compound	space group	theory	result
CaZrSe3	Pnma	r2SCAN+rVV10	average atomic basin volume of calcium from Bader analysis 14.2 Å^3; average atomic basin volume of zirconium from Bader analysis 13.4 Å^3; average atomic basin volume of selenium from Bader analysis 31.8 Å^3
Ba2Zn4Ge3Bi	P-4m2	DFT-r2SCAN	average atomic basin volume of barium from Bader analysis 26.4 Å^3; average atomic basin volume of zinc from Bader analysis 17.7 Å^3; average atomic basin volume of germanium from Bader analysis 26.2 Å^3; average atomic basin volume of bismuth from Bader analysis 30.6 Å^3
Al2AuNi3Hf2	P3m1	DFT-r2SCAN	average atomic basin volume of hafnium from Bader analysis 13.6 Å^3; average atomic basin volume of nickel from Bader analysis 17.9 Å^3; average atomic basin volume of gold from Bader analysis 25.2 Å^3; average atomic basin volume of aluminum from Bader analysis 7.7 Å^3
Pt2CuTe4	Cmmm	r2SCAN+rVV10	average atomic basin volume of copper from Bader analysis 17.1 Å^3; average atomic basin volume of platinum from Bader analysis 20.7 Å^3; average atomic basin volume of tellurium from Bader analysis 28.7 Å^3
RuSrAsF	P4/nmm	DFT-r2SCAN	average atomic basin volume of strontium from Bader analysis 17.2 Å^3; average atomic basin volume of ruthenium from Bader analysis 18.6 Å^3; average atomic basin volume of arsenic from Bader analysis 23.3 Å^3; average atomic basin volume of fluorine from Bader analysis 14.3 Å^3
indium antimonate (InSbO4)	I41md	DFT-r2SCAN	average atomic basin volume of indium from Bader analysis 11.4 Å^3; average atomic basin volume of antimony from Bader analysis 9.3 Å^3; average atomic basin volume of oxygen from Bader analysis 13.2 Å^3
AuMn2N	P63/mmc	DFT-r2SCAN	average atomic basin volume of manganese from Bader analysis 10.0 Å^3; average atomic basin volume of gold from Bader analysis 20.9 Å^3; average atomic basin volume of nitrogen from Bader analysis 10.8 Å^3
alpha-V2O5	Pmmn	r2SCAN+rVV10	average atomic basin volume of vanadium from Bader analysis 6.8 Å^3; average atomic basin volume of oxygen from Bader analysis 14.2 Å^3
ordered LaPt2Sb1.5As0.5	P-4m2	DFT-r2SCAN	average atomic basin volume of lanthanum from Bader analysis 22.6 Å^3; average atomic basin volume of platinum from Bader analysis 23.7 Å^3; average atomic basin volume of antimony from Bader analysis 21.2 Å^3; average atomic basin volume of arsenic from Bader analysis 19.3 Å^3
Au5Ag2Mg2	P-1	DFT-r2SCAN	average atomic basin volume of magnesium from Bader analysis 5.8 Å^3; average atomic basin volume of silver from Bader analysis 17.8 Å^3; average atomic basin volume of gold from Bader analysis 21.9 Å^3
Zn7NiSr2	P-4m2	DFT-r2SCAN	average atomic basin volume of strontium from Bader analysis 19.1 Å^3; average atomic basin volume of nickel from Bader analysis 18.4 Å^3; average atomic basin volume of zinc from Bader analysis 19.7 Å^3
GaZn2CuSe4	R3m	DFT-r2SCAN	average atomic basin volume of copper from Bader analysis 15.5 Å^3; average atomic basin volume of zinc from Bader analysis 14.7 Å^3; average atomic basin volume of gallium from Bader analysis 16.5 Å^3; average atomic basin volume of selenium from Bader analysis 30.1 Å^3